First-principles data

compound; symmetry; functional; calculated lowest direct band-gap energy E_dir [eV]; hole effective mass mh* harmonically averaged over directions [m_0]
YAlPAs; R3m; DFT-HSE06; 2.204; 0.362